First-principles data

TASK gives a stack of SiO2 on Si(001) under 1.5% biaxial tension (interface 2) (remark: one small model of the interface; the same calculation in HSE06 missed its lab check) a VBO (VBM of Si minus VBM of amorphous SiO$_2$) of 4.05 eV and a CB offset for electrons in silicon at the barrier of amorphous SiO$_2$, E$_C$(a-SiO$_2$) − E$_C$(Si) of 3.72 eV.
r2SCAN+rVV10 predicts that the ML WSe$_2$/ML In$_2$S$_3$ vdW heterostructure (In$_2$S$_3$ in the polar α-In$_2$Se$_3$ phase) ((2×2)/(√3×√3)R30° supercell, polar layer strained to match, polarization pointing toward WSe$_2$ on its tetrahedral side) (remark: not checked against measurements) has an energy of the WSe$_2$ valence-band top with respect to the polar layer's valence-band top of 0.316 eV, a WSe$_2$ VB edge position relative to E$_{vac}$ below the polar layer of -7.020 eV, a CBO (WSe$_2$ CBM minus polar-layer CBM) of 0.285 eV and a WSe$_2$ conduction band edge position versus the vacuum level outside the polar layer's bottom surface of -5.324 eV.
DFT-HSE06 gives a stack of SiO2 on the polar faces of 4H-SiC (model 3) (interface 1, the Si face, (0001), of 4H-SiC against SiO2) (remark: one small model of the interface; this method missed its lab check) a valence band offset (VBM of 4H-SiC less that of amorphous SiO2) of 2.53 eV and a conduction band offset (CBM of amorphous SiO2 less that of 4H-SiC) of 1.81 eV.
HISS predicts that a stack of HfO2 on In-terminated InAs(001) (interface 2, the lower cation-terminated (001) face of InAs against HfO2) (remark: one small model of the interface; the same calculation in HSE06 missed its lab check) has a ΔE$_V$ = E$_V$(InAs) − E$_V$(a-HfO$_2$) of 2.64 eV and a conduction band step going from InAs up to amorphous HfO$_2$ of 3.16 eV.
TASK predicts that an Al$_2$O$_3$/SiO$_2$ bilayer on Si(001) (interface 4, the lower (001) face of Si against SiO2) (remark: one small model of the interface; the same calculation in HSE06 missed its lab check) has a VBO (VBM of Si minus VBM of amorphous SiO$_2$) of 3.42 eV and a CB offset for electrons in silicon at the barrier of amorphous SiO$_2$, E$_C$(a-SiO$_2$) − E$_C$(Si) of 4.07 eV.
TASK predicts that a stack of Si3N4 on the polar faces of Al0.25Ga0.75N (interface 1, the metal face, (0001), of Al0.25Ga0.75N against Si3N4) (remark: one small model of the interface; the same calculation in HSE06 missed its lab check) has a ΔE$_V$ = E$_V$(Al$_{0.25}$Ga$_{0.75}$N) − E$_V$(a-Si$_3$N$_4$) of -0.82 eV and a conduction band step going from Al$_{0.25}$Ga$_{0.75}$N up to amorphous Si$_3$N$_4$ of 1.65 eV.
DFT-r2SCAN predicts that a stack of amorphous SiO2 on β-Ga2O3(001) (interface #2) (remark: one small model of the interface; the same calculation in HSE06 missed its lab check) has a valence band offset (VBM of β-Ga2O3 less that of amorphous SiO2) of -0.05 eV and a conduction band offset (CBM of amorphous SiO2 less that of β-Ga2O3) of 3.39 eV.
TASK gives a stack of pseudomorphic Ge on Si(001) (interface #2) (remark: the same calculation in HSE06 missed its lab check) a valence band offset (VBM of Ge less that of Si) of 0.94 eV.
TASK gives a stack of HfO2 on In-terminated InP(001) (interface 2, the lower cation-terminated (001) face of InP against HfO2) (remark: one small model of the interface; the same calculation in HSE06 missed its lab check) a ΔE$_V$ = E$_V$(InP) − E$_V$(a-HfO$_2$) of 1.13 eV and a conduction band step going from InP up to amorphous HfO$_2$ of 2.40 eV.
TASK gives a stack of monoclinic ZrO2(001) on amorphous SiO2 (interface #2) (remark: one small model of the interface; the same calculation in HSE06 missed its lab check) a valence band offset (VBM of monoclinic ZrO2 less that of amorphous SiO2) of 0.54 eV and a conduction band offset (CBM of amorphous SiO2 less that of monoclinic ZrO2) of 3.04 eV.
HSE06 on r2SCAN+rVV10 geometries gives 1L-MoS$_2$ on polar 1L-CuBiP$_2$S$_6$ ((2×2) on (1×1), polar sheet strained to be commensurate, its out-of-plane polarisation away from the MoS$_2$ stacked on its non-Cu side) (remark: not checked against measurements) an energy of the MoS$_2$ valence-band top with respect to the polar layer's valence-band top of 0.553 eV, a MoS$_2$ VB edge position relative to E$_{vac}$ below the polar layer of -6.007 eV and a MoS$_2$ conduction band edge position versus the vacuum level outside the polar layer's bottom surface of -3.903 eV.
DFT-HSE06 predicts that a stack of nitrided SiO2 on Si0.75Ge0.25(110) strained to Si (interface 1) (remark: one small model of the interface; this method missed its lab check) has a ΔE$_V$ = E$_V$(Si$_{0.75}$Ge$_{0.25}$) − E$_V$(a-SiO$_2$) of 3.77 eV and a conduction band step going from Si$_{0.75}$Ge$_{0.25}$ up to amorphous SiO$_2$ of 2.80 eV.
DFT-r2SCAN gives a Si$_2$N$_2$O film on Si(001) (interface #1) (remark: one small model of the interface; the same calculation in HSE06 missed its lab check) a VBO (VBM of Si minus VBM of amorphous Si$_2$N$_2$O) of 1.14 eV and a CB offset for electrons in silicon at the barrier of amorphous Si$_2$N$_2$O, E$_C$(a-Si$_2$N$_2$O) − E$_C$(Si) of 2.17 eV.
DFT-HSE06 gives a stack of amorphous HfO2 on amorphous SiO2 (model 2) (interface #1) (remark: one small model of the interface; this method missed its lab check) a valence band maximum of amorphous HfO$_2$ relative to that of amorphous SiO$_2$ of 0.91 eV and an E$_{CBM}$(a-SiO$_2$) − E$_{CBM}$(a-HfO$_2$) of 1.01 eV.
TASK gives an all-amorphous HfO$_2$/InGaZnO$_4$ layer stack (interface #1) (remark: one small model of the interface; the same calculation in HSE06 missed its lab check) a valence band maximum of amorphous InGaZnO$_4$ relative to that of amorphous HfO$_2$ of -0.13 eV and an E$_{CBM}$(a-HfO$_2$) − E$_{CBM}$(a-InGaZnO$_4$) of 2.98 eV.
TASK predicts that a stack of Si4O5N2 on Si(001) (interface 1) (remark: one small model of the interface; the same calculation in HSE06 missed its lab check) has a VBO (VBM of Si minus VBM of amorphous Si$_4$O$_5$N$_2$) of 2.37 eV and a CB offset for electrons in silicon at the barrier of amorphous Si$_4$O$_5$N$_2$, E$_C$(a-Si$_4$O$_5$N$_2$) − E$_C$(Si) of 3.25 eV.
HSE06+D3(BJ) gives a stack of amorphous HfO2 on monolayer WSe2 (interface 1) (remark: one small model of the interface; this method missed its lab check) a valence band offset (VBM of monolayer WSe2 less that of amorphous HfO2) of 2.36 eV and a conduction band offset (CBM of amorphous HfO2 less that of monolayer WSe2) of 1.44 eV.
DFT-r2SCAN gives a stack of nitrided GeO2 on Ge(001) (interface #2) (remark: one small model of the interface; the same calculation in HSE06 missed its lab check) a VBO (VBM of Ge minus VBM of amorphous GeO$_2$) of 2.65 eV and a CB offset for electrons in germanium at the barrier of amorphous GeO$_2$, E$_C$(a-GeO$_2$) − E$_C$(Ge) of 1.02 eV.
HISS predicts that an all-amorphous HfO$_2$/In$_3$GaZn$_2$O$_8$ layer stack (interface #1) (remark: one small model of the interface; the same calculation in HSE06 missed its lab check) has a valence band maximum of amorphous In$_3$GaZn$_2$O$_8$ relative to that of amorphous HfO$_2$ of 0.46 eV and an E$_{CBM}$(a-HfO$_2$) − E$_{CBM}$(a-In$_3$GaZn$_2$O$_8$) of 2.71 eV.
TASK gives pseudomorphic In$_{0.5}$Al$_{0.5}$As/In$_{0.5}$Ga$_{0.5}$As(001) heterostructure (interface #1) (remark: the alloy is an ordered stand-in; the same calculation in HSE06 missed its lab check) a valence band offset (VBM of In0.5Ga0.5As less that of In0.5Al0.5As) of 0.26 eV.
DFT-r2SCAN gives a stack of pseudomorphic Al0.25Ga0.75As on GaAs(001) (interface 1) (remark: the alloy is an ordered stand-in; the same calculation in HSE06 missed its lab check) a valence band offset (VBM of GaAs less that of Al0.25Ga0.75As) of 0.14 eV.
TASK gives a SiO$_2$ film on Ge(001) (interface #1) (remark: one small model of the interface; the same calculation in HSE06 missed its lab check) a VBO (VBM of Ge minus VBM of amorphous SiO$_2$) of 3.02 eV and a CB offset for electrons in germanium at the barrier of amorphous SiO$_2$, E$_C$(a-SiO$_2$) − E$_C$(Ge) of 4.75 eV.
r2SCAN+rVV10 predicts that monolayer BN on a polar monolayer of CuInP2Se6 (√7×√7 on 1×1 cells, rotated by 19°, the polar layer strained to fit, the polar layer's dipole away from BN, which lies on its side without the Cu) (remark: not checked against measurements) has an energy of the BN valence-band top with respect to the polar layer's valence-band top of -0.041 eV and a BN VB edge position relative to E$_{vac}$ below the polar layer of -5.834 eV.
HISS gives a stack of amorphous HfO2 on monolayer MoS2 (interface #2) (remark: one small model of the interface; the same calculation in HSE06 missed its lab check) a valence band offset (VBM of monolayer MoS2 less that of amorphous HfO2) of 1.33 eV and a conduction band offset (CBM of amorphous HfO2 less that of monolayer MoS2) of 2.88 eV.